DFT results

| compound | space group | case | functional | remark | result |
|---|---|---|---|---|---|
| orthorhombic YScAl(011) surface | #63 | - | r2SCAN+rVV10 | - | WF 3.24 eV |
| L12 Mn3Ge | Pm-3m | (111) surface | RPBE | relaxed again into space group P4mm | ΔE_H (RPBE) -0.75 eV; ΔE_N (RPBE) -1.00 eV; ΔE_H* − ΔE_N* (RPBE) 0.247 eV |
| orthorhombic CaPd5P2 | #71 | - | r2SCAN | - | atomic volume 16.4 Å³/atom |
| monoclinic Ca7TiIr16O48(001) surface | #12 | - | r2SCAN | - | surface energy σ 0.84 J m⁻² |
| monoclinic MgInF5 | #15 | - | HSE06 | - | theoretical lowest direct bandgap 7.14 eV |
| orthorhombic BaNd2CoO5 | #71 | neutral V_O | r2SCAN+U | 4f moments left out | change in net spin moment caused by a single vacancy 0.00 Bohr magnetons |
| melilite-type Ba2MnGe2O7 | - | face: (0 0 1) | r2SCAN, with faces that PET-OMat relaxed and DFT didn't | - | nanoparticle formation energy at a size of 5 nm, from slabs relaxed only with a machine-learned interatomic potential -2.326 eV/atom |
| orthorhombic Pd6Ag5Ga(001) surface | #71 | - | r2SCAN | - | surface energy σ 1.19 J m⁻² |